DFT results

PBEsol predicts that Pd4In3Sn2 (C2/m) has a mean distance from the In site to its 12 nearest neighbours of 3.089 Å.

r2SCAN gives Ti4In2Sn5Ge (Cm) a mean distance from the In site to its 12 nearest neighbours of 3.109 Å.